First-principles data

Nb₆As₂S₇ in P6̄2m; B3LYP; heat of formation -0.99 eV/atom